| compound | space group | system | functional | remark | result |
|---|---|---|---|---|---|
| Ru2PtMn | Pmmm | - | MACE-MPA-0 (machine-learned potential) | - | incompressibility 248 GPa |
| Hf₄C₂AsSe | P6̄m2, hexagonal | biaxial ε∥ = -0.75%, (0001) plane | TPSS | - | near-Fermi-level density of states (DOS, window half-width ≈ 0.2 eV) 0.308 states/eV per atom |
| CdPb4S3Se2 | I4/mmm | - | DFT-PBEsol | - | cell volume per atom 25.9 Å³/atom |
| Sr2MgGa2As4 | C2/m | - | DFT-PBEsol | - | enthalpy of formation -0.70 eV atom⁻¹ |
| Pd-Pb compound Pd₇Pb | Fm3̄m, cubic | at p = 4 GPa | hybrid DFT (HSE06) | - | near-Fermi-level density of states (DOS, window half-width ≈ 0.2 eV) 0.761 states/eV per atom |
| Al₄Sb₃Se | Cmmm, orthorhombic | - | AM05 | doubtful: it includes the strain energy of another functional's geometry | enthalpy of formation -0.09 eV atom⁻¹ |
| Hf₄MoC₂N₃ | I4mm, tetragonal | - | DFT (r2SCAN) | - | calculated band gap 0.00 eV |
| MoPt5 | P-62m | - | AM05 | - | near-Fermi-level density of states (DOS, window half-width ≈ 0.2 eV) 1.219 states/eV per atom |
| Li-Hf-Rh-Pb compound LiHfRhPb | F4̄3m, cubic | - | revTPSS | doubtful | conduction-band effective mass 2.15 m₀ |
| Co-Fe-Cu compound Co₁₀FeCu | Cm, monoclinic | - | DFT-PBEsol | - | average nearest-neighbor distance at the 12-coordinate Fe site 2.462 Å |
| Sc-Co compound Sc₄Co | I4/m, tetragonal | - | DFT-PBEsol | - | near-Fermi-level density of states (DOS, window half-width ≈ 0.2 eV) 1.215 states/eV per atom |
| Sr₂NiO₂Br₂ | I4/mmm, tetragonal | AFM, alternating (110) planes | rev-vdW-DF2 | - | density 5.161 g cm⁻³; avg. NN distance rNN 2.474 Å |
| Cs3Na3Sb2 | P3m1 | - | DFT (r2SCAN) | - | enthalpy of formation -0.52 eV atom⁻¹ |
| Fe-Pt-Ni compound Fe₆PtNi | P4/mmm, tetragonal | ordered, space group P4/mmm, 33% unlike pairs | EAM (force field) | doubtful: it relaxed to a cell whose proportions differ from the given one's by over 8% | relative energy vs. Fm3̄m ordering -75.76 meV/atom |
| In₃Ga₄PAs₆ | Cm, monoclinic | - | GFN1-xTB (tight binding) | - | cell volume per atom 24.4 Å³/atom |
| calcium iridium iron germanide (CaIrFeGe₂) | I4̄m2, tetragonal | - | DFT (r2SCAN) | - | near-Fermi-level density of states (DOS, window half-width ≈ 0.2 eV) 0.541 states/eV per atom; spin polarization near EF -12.59 %; largest local magnetic moment (spin contribution) 2.753 μ_B |